vdW-DF-C09 run on SrAl2Te4 (I422, #97), neutral tellurium vacancy defect, 28-atom simulation cell, with respect to the elemental phases (remark: doubtful: it includes the strain energy of another functional's geometry) finished: defect formation energy = 2.60 eV
DFT-HSE06 run on In3GaS4 (Pm, #6), neutral sulfur vacancy defect (site 4 of 4), 32-atom simulation cell, with respect to the elemental phases (remark: doubtful: it includes the strain energy of another functional's geometry) finished: defect formation energy = 2.43 eV
DFT (LDA) run on Ga3Al2B3P8 (P222, #16), neutral antisite aluminum on the boron sublattice (site 1 of 3), 32-atom simulation cell, with respect to the elemental phases (remark: doubtful: it includes the strain energy of another functional's geometry) finished: defect formation energy = -1.87 eV
TM run on Sc3Pt2Au (P4/mmm, #123), neutral scandium vacancy defect (8-fold site), 24-atom simulation cell, with respect to the elemental phases (remark: doubtful: it includes the strain energy of another functional's geometry) finished: defect formation energy = 3.19 eV